First-principles data

Task: estimate the transition-state theory on optB88-vdW//r2SCAN+rVV10 (no better than guessing on published processes) result for the initial uptake of tricarbonyl(trimethylenemethane)ruthenium after the inhibitor 3-hexyne (100 Pa; a full layer wherever it stays) on bare Ru(0001) versus amorphous HfO2 with 6.7 OH per nm² (precursor at 10 Pa) (remark: r2SCAN+rVV10 missed its lab check on sticking probabilities; first steps on ideal surfaces, not a film's selectivity; one patch of a glass that a learned potential made; the limits are for a further step that takes 1 s or no time; this approach missed its lab check on selectivity; uptake on Ru(0001) is rough).
Answer: lower bound on the uptake rate on Ru(0001) relative to that on HfO<sub>2</sub> at 150 °C, as log10 -12.4, lower bound on the uptake rate on Ru(0001) relative to that on HfO<sub>2</sub> at 250 °C, as log10 -10.0, lower bound on the uptake rate on Ru(0001) relative to that on HfO<sub>2</sub> at 350 °C, as log10 -8.3, upper limit of log10 of the uptake rate on Ru(0001) over that on HfO<sub>2</sub> at 150 °C -10.5, upper limit of log10 of the uptake rate on Ru(0001) over that on HfO<sub>2</sub> at 250 °C -8.0 and upper limit of log10 of the uptake rate on Ru(0001) over that on HfO<sub>2</sub> at 350 °C -6.8